Within PBEsol, NbPtIn in F-43m is found to have a formation energy of -0.43 eV atom⁻¹.